Computed values

Formula  Symmetry  Case  Theory  Remark  Highest optical phonon frequency at Γ [1/cm]
Ti2MoVSi4  No. 47  -  PET-OMAD-S (machine-learned potential)  without LO-TO splitting  417
rock-salt scandium monosulfide  No. 225  -  r²SCAN  without LO-TO splitting  316
magnesium germanium nitride (MgGeN2)  No. 166  +1% (0001) biaxial strain  GGA-PBEsol  without LO-TO splitting  655
CoAgSn2  Pmn21  -  MACE-MPA-0 (machine-learned potential)  without LO-TO splitting  210
tin monoselenide (SnSe)  No. 129  -  LDA  without LO-TO splitting  124
ordered Mg0.5Cd0.5F2  No. 65  +1.5% (010) biaxial strain  LDA  without LO-TO splitting  499
BAl2N3  No. 186  -  r²SCAN  without LO-TO splitting  1186
zinc-blende Sn0.5Ge0.5  -  -  GGA-PBEsol  without LO-TO splitting  228
Sn3Pb3Si2  No. 156  -  PET-OMAD-S (machine-learned potential)  without LO-TO splitting  285
ordered MgS0.5Te0.5  No. 156  -2% (11-20) biaxial strain  MACE-MPA-0+D3(BJ) (machine-learned potential)  without LO-TO splitting  347
TaVS5  No. 12  -  PET-MAD-S 1.6 (machine-learned potential)  without LO-TO splitting  514
hcp cobalt  -  +0.8% (0001) biaxial strain  GGA-PBE  without LO-TO splitting  232
Mg4SnSiO8  No. 156  +0.5% strain applied along the [0001] axis  GGA-PBEsol  without LO-TO splitting  886
ZnSnO2  No. 99  -  SevenNet-0+D3(BJ) (machine-learned potential)  without LO-TO splitting  472
LuNi2Si2  No. 139  -1% (001) biaxial strain  r²SCAN  without LO-TO splitting  426
MgAgP  Pnma  -  MACE-MPA-0 (machine-learned potential)  without LO-TO splitting  279